Calculated properties

1. PbSe (lead(II) selenide) (P63/mmc, no. 194), (10-10) surface plane, film thickness 7.3 Å: DFT-HSE06 (remark: doubtful: it includes the strain energy of another functional's geometry) surface energy 0.2 J/m²
2. strontium palladium antimonide SrPd2Sb2 (P4/nmm, no. 129), (100) surface plane, film thickness 13.9 Å: DFT-r2SCAN surface energy 0.7 J/m²